Simulation summary

LaSi₂TaO₈ (I4̄m2, no. 119) by MACE-MPA-0+D3(BJ) (machine-learned potential) -> shear modulus (Hill average) 73.28 GPa, Young's modulus (Hill average) 194.8 GPa, elastic constant C11 343.3 GPa, elastic constant C12 60.86 GPa, elastic constant C13 127.0 GPa, elastic constant C33 422.0 GPa
ordered Zn₀.₇₅Cd₀.₂₅O (Pm3̄m, no. 221) by optB88-vdW -> shear modulus (Hill average) 67.20 GPa, Young's modulus (Hill average) 177.9 GPa, highest zone-centre vibration of the computed cell 546.4 cm⁻¹, Poisson's ratio (Hill average) 0.324, longitudinal speed of sound in a polycrystal 6.054 km/s, transverse speed of sound in a polycrystal 3.089 km/s
ordered RuTe₀.₅Se₁.₅ (P2₁, no. 4) by PET-OMat-S (machine-learned potential) -> shear modulus (Hill average) 80.55 GPa, Young's modulus (Hill average) 200.6 GPa, highest zone-centre vibration of the computed cell 262.0 cm⁻¹, energy of mixing from RuTe2 and RuSe2 in the Pa-3 structure 24.59 meV/atom, Poisson's ratio (Hill average) 0.245, longitudinal speed of sound in a polycrystal 5.395 km/s
Sn₄PbSe₅ (I4/mmm, no. 139) by MACE-MPA-0 (machine-learned potential) -> shear modulus (Hill average) 19.76 GPa, Young's modulus (Hill average) 51.92 GPa, elastic constant C11 73.13 GPa, elastic constant C12 50.41 GPa, elastic constant C13 16.24 GPa, elastic constant C33 106.8 GPa